formula	symmetry	functional	remark	result
YCuAl11	C2/m	r2SCAN	-	nearest neighbours (Cu–Al) 2.56 Å; nearest neighbours (Al–Al) 2.60 Å; nearest neighbours (Y–Al) 3.24 Å
Pd7AlGe2	I4/mmm	r2SCAN	-	interband ε2 (0.5 eV) 104; interband ε2 (0.75 eV) 37; interband ε2 (1 eV) 29; interband ε2 (1.25 eV) 31; interband ε2 (1.5 eV) 32; interband ε2 (2 eV) 19
Au5Al2	C2/c	r2SCAN	-	nearest neighbours (Au–Al) 2.61 Å
RbFe(SeO4)2	P321	r2SCAN+U	-	net magnetic moment 0.4 μB/atom
HfRh6As4	P-6m2	r2SCAN	metallic, and in good metals electrons carry most of the heat	bulk over shear modulus 3.84; longitudinal sound speed 4.96 km/s; transverse sound speed 2.18 km/s; mean sound speed 2.46 km/s; Debye temperature 295 K; minimum lattice thermal conductivity 0.84 W/(m K)
Ba3WO6	P1	r2SCAN	-	elastic constant (C11) 141 GPa; elastic constant (C12) 73.0 GPa; elastic constant (C13) 67.6 GPa; elastic constant (C22) 157 GPa; elastic constant (C23) 66.2 GPa; elastic constant (C33) 145 GPa
Ag2S2O7	P-1	r2SCAN	-	elastic constant (C44) 10.1 GPa; elastic constant (C55) 6.3 GPa; elastic constant (C66) 10.2 GPa; elastic constant (C14) 2.5 GPa; elastic constant (C15) -1.3 GPa; elastic constant (C16) 0.6 GPa
C16H12Cl3NO3	P-1	r2SCAN	-	r2SCAN gap without the coupling 3.00 eV
TiIr	P4/mmm	r2SCAN	-	field gradient Vzz (Ti) -0.24 ×10²¹ V/m²; field gradient's asymmetry (Ti) 0.00; quadrupole coupling size (Ti) 1.45 MHz; highest NQR line (Ti) 0.312 MHz
BaGaAl	P4/nmm	r2SCAN	-	states at the Fermi level per eV per atom of its element (Ba 5d) 0.16; states at the Fermi level per eV per atom of its element (Ga 4s) 0.007; states at the Fermi level per eV per atom of its element (Ga 4p) 0.15; states at the Fermi level per eV per atom of its element (Al 3p) 0.098
Ca2Ir2Al3	C2/m	r2SCAN	-	interband ε2 (0.5 eV) 66; interband ε2 (0.75 eV) 38; interband ε2 (1 eV) 30; interband ε2 (1.25 eV) 23; interband ε2 (1.5 eV) 19; interband ε2 (2 eV) 10
Rb2SnTeS2	C2/m	r2SCAN+rVV10 shifted to the HSE06 gap	-	refractive index at 589 nm (along b) 2.06; refractive index at 589 nm (at 54° from a) 2.18; refractive index at 589 nm (at 17° from c) 2.50